Calculated properties

Zr₅In₃ in P6₃/mcm, neutral vacancy on the Zr sublattice (8-fold site), Zr-rich case, periodic cell with 32 atoms by PET-OMAD-S (machine-learned potential) -> ΔEf 1.9 eV
AcOH in F4̄3m by PBEsol -> volume per atom 17 A^3/atom
lanarkite-type Pb₂MoO₅, H on the O site (site 3 of 4), 1 out of 20 by HSE06 -> cell length a 14.30 Å, lattice constant b 5.891 Å, lattice parameter c 7.531 Å, ⟨dNN⟩ at the dopant site 1.737 Å, per-atom volume change ΔV/V0 0.856 %
ordered Mg₂.₅Zn₀.₅In in C2/m, Cd on the In site, 1 out of 8 by r²SCAN+SOC -> density of states N(E) averaged over approximately EF ± 0.4 eV 0.358 states/eV per atom
Zr₅NbB₃C₂ in C2/m by HSE06 -> calculated band gap 0.0 eV
Mg₃Al₂Se₆ in R3, neutral Al interstitial, relative to the pure elements, supercell of 33 atoms by r2SCAN -> ΔEf 2.2 eV
Ti₃TaAl₂C₂(112̄0) surface in P3m1, 4.6 Å thick film by HSE06 (remark: doubtful: it includes the strain energy of another functional's geometry) -> surface energy per unit area 2.8 J/m²
Ta₄W(100) surface in I4/m, 3.6 Å thick film by r²SCAN+SOC -> density of states N(E) averaged over approximately EF ± 0.2 eV 1.320 states/eV per atom